{"compound": "monoclinic HfO2(001) hydroxylated to 7.6 bridged OH groups/nm²", "system": "surface Hf atom (bonded to 6 O; 1.2 Å below the surface's top heavy atom; one of 4 alike)", "method": "PBEsol ΔSCF on r²SCAN+rVV10 geometries", "remark": "its lab check passed, but had no case like this; less sure for a transition metal in a compound", "Hf 4f7/2 chemical shift referenced to the substrate's own Hf 4f7/2 line [eV]": 0.02}